DFT results

Zr6AuAg (space group Pm-3, cubic), substitutional Zn impurity at the Ag site (Zn_{Ag}), 1 out of 4 by PBEsol -> electronic DOS in a window of about ±0.4 eV centered on the Fermi energy 1.074 states/eV per atom
Sc10Sb3Te3 (space group P-62m), I substituting for Te, 1 in 6 by AM05 -> electronic DOS in a window of about ±0.4 eV centered on the Fermi energy 0.838 states/eV per atom
D022 VAl3 (space group I4/mmm, tetragonal), substitutional Pt impurity at the Al site (Pt_{Al}) (site 1 of 2), 1 out of 27 by BLYP -> electronic DOS in a window of about ±0.4 eV centered on the Fermi energy 0.467 states/eV per atom
RuPt5 (space group Amm2) by HSE06 (remark: doubtful: a missing or small moment may come from starting with too little spin, or none) -> electronic DOS in a window of about ±0.4 eV centered on the Fermi energy 1.194 states/eV per atom
Ba2Sr6Au (space group Fm-3m, cubic), neutral vacant Sr site (Va_{Sr}), 36-atom supercell by r2SCAN+D4 -> electronic DOS in a window of about ±0.4 eV centered on the Fermi energy 1.138 states/eV per atom
MgLaAg (space group P31m, trigonal), substitutional Pt impurity at the Ag site (Pt_{Ag}) (next to 3 La and 6 Mg), 1 out of 9 by PBEsol -> electronic DOS in a window of about ±0.4 eV centered on the Fermi energy 0.966 states/eV per atom
HfZrO (space group P3m1, trigonal), neutral vacant O site (Va_{O}), 27-atom supercell by v2-sregTM -> electronic DOS in a window of about ±0.4 eV centered on the Fermi energy 0.376 states/eV per atom
CsCl-type RhIn (space group Pm-3m, cubic), substitutional Zr impurity at the In site (Zr_{In}), 12.5% Zr-doped by r2SCAN -> electronic DOS in a window of about ±0.4 eV centered on the Fermi energy 0.487 states/eV per atom